Calculated properties

Q: What does vdW-DF-cx give for LiBa2PtO6 [P4/mmm]?
A: The D(E) averaged from about 0.2 eV below to about 0.2 eV above E_F is 1.052 states/eV per atom.

Task: estimate the r2SCAN meta-GGA result for BaCu2O2 [I41/amd] (+2% uniaxial strain along [100], other dimensions held).
Answer: electron effective mass 0.37 m_0

Task: estimate the mBJ result for orthorhombic K2SiAs2 [#72].
Answer: m_h* (harmonic average over directions) 1.180 m_0

Q: What does DFT (PBEsol) give for CaAl2O4 [P21/m]?
A: The calculated lowest direct bandgap is 5.102 eV.